[HSE06] monoclinic HfO2 (P21/c), Sn on Hf's site next to interstitial H, charge 0, spin 1/2, about C1 symmetry, nucleus: Hf with 7 O at 2.06 to 2.23 Å, 3.95 Å from the atom with the most spin (remark: this charge is never the stable one): Voronoi spin population of the atom = 0.007 electrons, d-projected spin magnetization within the atom's PAW sphere = 0.006 electrons
[PBEsol on HSE06 geometries] zinc-blende SiGe (F-43m), B on Ge's site next to a vacancy of Si, an ordered alloy, charge -1, spin 1, about C3v symmetry, nucleus: Ge with 4 Si at 2.40 to 2.42 Å, 4.09 Å from the atom with the most spin, mean of 6 alike (remark: the ground state is unsure): Voronoi spin population of the atom = 0.030 electrons
[r²SCAN on HSE06 geometries] zinc-blende GaP (F-43m), vacancy of P, charge -2, spin 1/2, about C2 symmetry, nucleus: P with 4 Ga at 2.35 to 2.56 Å, 2.56 Å from the atom with the most spin, mean of 2 alike (remark: this charge is never the stable one): Voronoi spin population of the atom = 0.055 electrons
[PBEsol on HSE06 geometries] β-Si3N4 (P63/m), Cr substitutional on Si, charge 0, spin 1, about Cs symmetry, nucleus: Cr with 4 N at 1.79 to 1.84 Å, part of the defect and with the most spin: Voronoi spin population of the atom = 1.775 electrons
[DD-PBE0 on HSE06 geometries] diamond cubic Si (Fd-3m), defect pair of substitutional Zn and a Cu interstitial defect, charge 0, spin 1/2, about Cs symmetry, nucleus: Si with 4 Si at 2.35 to 2.36 Å, 3.86 Å from the atom with the most spin, mean of 2 alike: Voronoi spin population of the atom = 0.023 electrons
[DD-PBE0 on HSE06 geometries] 4H-SiC (P63mc), interstitial N next to interstitial O, 4H polytype, charge 0, spin 1/2, about Cs symmetry, nucleus: Si with 1 N at 1.72 Å and 3 C at 1.84 to 1.88 Å, 1.72 Å from the atom with the most spin (remark: this charge is never the stable one): Voronoi spin population of the atom = 0.001 electrons
[HSE06] rutile GeO2 (P42/mnm), Cu substitutional on Ge, charge -1, spin 1, about D2h symmetry, nucleus: Cu with 6 O at 1.94 to 1.96 Å, part of the defect and with the most spin: Voronoi spin population of the atom = 1.144 electrons, PAW-sphere s spin population of the atom = -0.006 electrons, p-orbital spin population in the atom's PAW sphere = -0.012 electrons, d-projected spin magnetization within the atom's PAW sphere = 1.164 electrons
[PBEsol on HSE06 geometries] α-Al2O3, P substitutional on Al, charge +1, spin 1/2, about C3 symmetry, nucleus: P with 3 O at 1.64 Å, part of the defect and with the most spin (remark: this charge is never the stable one): Voronoi spin population of the atom = 0.439 electrons
[PBEsol on HSE06 geometries] alpha-quartz SiO2 (P3221), defect pair of a B substitutional on Si and a Mg substitutional on Si, charge -2, spin 1/2, about C1 symmetry, nucleus: Si with 4 O at 1.59 to 1.64 Å, 3.73 Å from the atom with the most spin: Voronoi spin population of the atom = 0.000 electrons
[r²SCAN on HSE06 geometries] monoclinic InGaZnO4 (P2/m), defect pair of a Hf substitutional on In and a Zn vacancy defect, Ga and Zn ordered in rows, charge 0, spin 1/2, on the In site with 6 O at a mean 2.19 Å, about C1 symmetry, nucleus: O with 1 Hf at 2.00 Å and 2 In at 2.11 Å, 3.06 Å from the atom with the most spin (remark: this charge is never the stable one): Voronoi spin population of the atom = 0.044 electrons
[r²SCAN on HSE06 geometries] hexagonal La2O3 (P-3m1), lanthanum–oxygen divacancy, charge -2, spin 1/2, on the O site with 4 La at a mean 2.39 Å, about Cs symmetry, nucleus: La with 6 O at 2.31 to 2.83 Å, with the most spin: Voronoi spin population of the atom = 0.218 electrons
[r²SCAN on HSE06 geometries] baddeleyite (ZrO2), C substitutional on O, charge -1, spin 1/2, on the O site with 4 Zr at a mean 2.21 Å, about C1 symmetry, nucleus: C with 4 Zr at 2.17 to 2.28 Å, part of the defect and with the most spin (remark: this charge is never the stable one): Voronoi spin population of the atom = 0.683 electrons